Q: What does r2SCAN meta-GGA give for molybdenum disilicide [I4/mmm] (C11b structure, [001] tension at a constant hydrostatic pressure of 8 GPa, other stress components relaxed, stress and strain relative to the hydrostatic state) (remark: past the first instability in r2SCAN)?
A: The separation of the molybdenum–silicon neighbours most extended by the load at 12.5% applied tensile strain is 2.957 Å, the separation of the molybdenum–silicon neighbours most extended by the load at 15% applied tensile strain is 3.037 Å, the separation of the molybdenum–silicon neighbours most extended by the load at 17.5% applied tensile strain is 3.123 Å, the separation of the molybdenum–silicon neighbours most extended by the load at 20% applied tensile strain is 3.208 Å, the separation of the molybdenum–silicon neighbours most extended by the load at 22.5% applied tensile strain is 3.299 Å and the separation of the molybdenum–silicon neighbours most extended by the load at 25% applied tensile strain is 3.386 Å.